{"compound": "amorphous In-Ga-Zn-O (In:Ga:Zn = 3:2:1)", "system": "In atom (bonded to 5 O; to 4 O without the defect; 2.76 Å from the defect) at interstitial H (charge -1; as a hydroxyl; nearest metals Ga at 2.4 Å, In at 2.8 Å, In at 2.9 Å, In at 3.1 Å and Ga at 3.1 Å)", "method": "DFT (r2SCAN)", "remark": "such values missed their lab check, which had only other elements; a learned potential made the glass; metals trap two of the electrons, and in HSE06 such forms are almost never as stable as charge +1; includes a lasting rearrangement of the glass; the sign means little, as η is near 1", "¹¹⁵In quadrupolar coupling constant C_Q [MHz]": 209, "quadrupolar asymmetry parameter ηQ": 0.96}
{"compound": "Ru (0001), bare", "system": "tricarbonyl(trimethylenemethane)ruthenium adsorbed on a full inhibitor layer of benzenethiol (bound by PhSH → C6H5* + S* + ½ H2; 1.9 per nm²), A = 1.57 nm², P = 10 Pa", "method": "transition-state theory on r²SCAN+rVV10", "remark": "not checked against measurements; it binds more strongly between the inhibitors; rates may be too high at low temperature; with estimated vibrations", "log10 of the equilibrium fractional coverage by the intact molecule at 250 °C, ignoring reactions": -8.3}